[transition-state theory on optB88-vdW//r²SCAN+rVV10 (no better than guessing on published processes)] bare Si(100) in the p(2×2) buckled-dimer reconstruction relative to OH-terminated amorphous Al₂O₃ (7.2 groups/nm²), initial uptake of SiH4 with no inhibitor, precursor at 10 Pa (remark: r2SCAN+rVV10 missed its lab check on sticking probabilities; first steps on ideal surfaces, not a film's selectivity; one patch of a glass that a learned potential made; the limits are for a further step that takes 1 s or no time; the slab has a lower form; this approach missed its lab check on selectivity; uptake on Al2O3 is rough): lower-limit uptake-rate ratio of bare silicon to Al₂O₃ at 600 °C (log10 scale) = 1.6, upper limit on the base-10 logarithm of the ratio of precursor uptake rates on bare silicon versus Al₂O₃ at 600 °C = 2.7